Ir (Fm-3m), free-standing 1.33 nm thick (111) film, 6 atomic layers, 300 K, current along [10-1] by PBEsol + non-self-consistent spin-orbit coupling on rescaled r²SCAN geometries (remark: not checked against measurements) → ballistic conductance per width 28.7 G₀/nm, ballistic conductance per cross-sectional area 1.68 ×10¹⁵ S/m², ratio to the bulk's ballistic conductance per area 0.863, ratio to the bulk's conductivity (at the same constant relaxation time) 0.635
an interstitial O2 molecule in amorphous InGaZnO4 (cooled at 3 K/ps), at a site beside a void where it rests at charge 0 as a triplet O2 molecule, with O bonded to no metal, and O bonded to no metal by HISS (remark: a learned potential made the glass; not checked against measurements, and a related check on crystals missed; one site in one model; includes a lasting rearrangement of the glass) → effective correlation energy U 0.29 eV
BN (F4̄3m, no. 216), slip by 1/6[112̄] on the (111) plane, in the glide set, with 10×10²⁰ free electrons per cm³ by HSE06 on r²SCAN geometries (remark: not checked against measurements) → unstable stacking fault energy (relaxed only along the normal) 3579 mJ/m², fault energy after the whole slip (relaxed only along the normal) 271 mJ/m²
bare Cu(111) surface, one impact of a neutral 25 eV Ar atom, incident along the normal, on a line that passes 0.71 Å from Cu at the top and 1.90 Å from Cu at the top, slab at 0 K, depths below the host's highest atom, negative above it by r²SCAN molecular dynamics (remark: one trajectory, not a mean) → gain in potential energy (at 38 fs) 7.18 eV, gain in potential energy (at 52.6 fs) 9.96 eV, gain in potential energy (at 67.2 fs) 8.82 eV, gain in potential energy (at 80.5 fs) 11.22 eV, gain in potential energy (at 106.3 fs) 12.59 eV, gain in potential energy (at 119.2 fs) 12.82 eV
an O vacancy near the interface of orthorhombic Hf0.5Zr0.5O2(100) on amorphous SiO2, 0.3 Å into the orthorhombic Hf0.5Zr0.5O2 from interface 2, at a site bonded to 1 Hf + 1 Si + 1 Zr, Fermi level at the VBM of orthorhombic Hf0.5Zr0.5O2, against O2 molecules by HISS (remark: one site in one model; not checked against measurements) → formation energy (charge 0) 6.06 eV, formation energy (charge -1) 11.86 eV, formation energy (charge -2) 18.10 eV
fluorine-passivated wurtzite ZnO(101̄0) with 11.9 fluorine atoms per nm², reaction Zn(PMe3)* + 2 F* → Zn vacancy + ZnF2(PMe3)(g) at a top Zn atom (originally bonded to 4 F and 1 O), 1.34 nm² cell by HSE06-D3(BJ)//r²SCAN+rVV10 (remark: not checked against measurements; a state may be metastable; the surface is metastable, as it has a lower form) → desorption energy of the etch product 2.81 eV
a-In–Ga–Zn–O with cation ratio In:Ga:Zn = 1:3:2, O atom (bonded to 2 Ga and 1 Zn; 2.69 Å from the defect) at interstitial H (charge -1; as H on metal; nearest metals Ga at 1.5 Å, Zn at 2.5 Å, In at 2.5 Å, Ga at 3.0 Å and Zn at 3.4 Å) by HSE06 on r²SCAN geometries (remark: such values missed their lab check; a learned potential made the glass; usually not the lowest form at this charge) → quadrupole coupling C_Q of ¹⁷O 3.55 MHz
dissociative electron capture by gaseous PbOF₂ to give PbF₂ + O⁻ by PBE0-D3(BJ)//ωB97X-D3(BJ) (remark: not checked against measurements) → thermochemical threshold energy at 0 K -0.91 eV